Calculated properties

DFT-r2SCAN predicts that the (110) surface of Cd2PCl (I-42d) has an E_surf of 0.3 J/m^2. DFT-r2SCAN predicts that the C40 TaSi2 (21-30) surface (P6_422, hexagonal) has an E_surf of 2.4 J/m^2.